Calculated properties

Q: What does r2SCAN+D3(BJ) give for Sn2Ge2S3Se4Te [P3m1] (2 + 2 superlattice)?
A: The calculated band-gap energy is 0.00 eV.

Q: What does HSEsol give for a 2D form of ordered AlSe$_{0.5}$S$_{0.5}$ (bilayer, 180° twist, Se on top of S)?
A: The calculated band-gap energy is 2.48 eV.

Q: What does DFT-LDA give for BaSrTiSnO$_{6}$ [P4/mmm] ((2+2) SL)?
A: The calculated band-gap energy is 1.64 eV.

Q: What does DFT (PBE) give for ordered EuSe$_{0.5}$Te$_{0.5}$ [P4/mmm]?
A: The calculated band-gap energy is 0.00 eV.

Task: estimate the DFT (PBE) result for ordered Zn$_{0.5}$Cd$_{0.5}$S [Pmmm] ((3+3) SL).
Answer: calculated band-gap energy 0.00 eV

Task: estimate the hybrid DFT (HSE06) result for In3NPAs [P3m1].
Answer: calculated band-gap energy 0.00 eV

Q: What does HSE06@PBE give for cubic perovskite MgRbF3 [Pm-3m]?
A: The calculated band-gap energy is 9.18 eV.

Q: What does AM05 give for SrCaScReO$_{6}$ [F$\bar{4}$3m] ((1+1) SL)?
A: The calculated band-gap energy is 0.00 eV.

In experiments on HgTe (phase not stated), the band gap is 0.0 eV (zero-gap material).
Q: What does PBE0 give for wurtzite mercury(II) telluride (remark: doubtful: the k-mesh, or the interpolation on it, may be too coarse)?
A: The calculated band-gap energy is 0.62 eV.

Experimentally, Si0.5Ge0.5 (alloy, amorphous) has an optical gap of 1.45 eV (film, hydrogenated a-Si,Ge:H, about 50 at.% Ge, glow discharge, Tauc plot).
Task: estimate the DFT (PBEsol) result for ordered Si$_{0.5}$Ge$_{0.5}$ [Pmma] ((1+1) SL).
Answer: calculated band-gap energy 0.00 eV

Task: estimate the DFT (r2SCAN) result for LiSbSe$_{2}$ [Pmmn].
Answer: calculated band-gap energy 0.38 eV

Task: estimate the MS2 result for TaNbVC$_{2}$ (tantalum niobium vanadium carbide) [R3m].
Answer: calculated band-gap energy 0.00 eV

Task: estimate the HSEsol result for a 2D form of gallium monotelluride (untwisted bilayer, Te facing a hollow of the other layer).
Answer: calculated band-gap energy 1.42 eV

Task: estimate the PBE0@PBE result for YAlO3 [R-3c].
Answer: calculated band-gap energy 7.77 eV

Task: estimate the DFT-LDA result for a sheet of MoTe2.
Answer: calculated band-gap energy 1.25 eV

Q: What does r2SCAN+rVV10 give for a sheet of Bi2SSe2?
A: The calculated band-gap energy is 1.28 eV.

Q: What does TPSS give for Zn2PBr [P3m1] (remark: doubtful: so small a gap may close between the k-points)?
A: The calculated band-gap energy is 0.03 eV.

Task: estimate the GW (G0W0 from PBE) result for ordered NaTa$_{0.5}$Nb$_{0.5}$O$_{3}$ [Pmm2] ((1+1) SL).
Answer: calculated band-gap energy 3.56 eV

Q: What does DFT (r2SCAN) give for the Pd-Rh compound PdRh [R$\bar{3}$m] ((1+1) SL)?
A: The calculated band-gap energy is 0.00 eV.

Task: estimate the rSCAN result for Ti2TaNbCu2Ru2 [Pmmm] (1 + 1 superlattice).
Answer: calculated band-gap energy 0.00 eV

Task: estimate the DFT (PBEsol) result for a 2D form of GeBi$_{2}$Te$_{4}$ (bilayer, 180° twist, Te on top of Bi).
Answer: calculated band-gap energy 0.00 eV

Q: What does HSEsol give for SrPbBiTaO$_{6}$ [Cm] ((1+1) SL)?
A: The calculated band-gap energy is 2.93 eV.

Task: estimate the PBE0@PBE result for ZnHfO$_{3}$ (zinc hafnium oxide) [R$\bar{3}$c].
Answer: calculated band-gap energy 6.05 eV

Task: estimate the DFT (PBEsol) result for AlGaSb2 [P3m1] (4 + 4 superlattice).
Answer: calculated band-gap energy 0.20 eV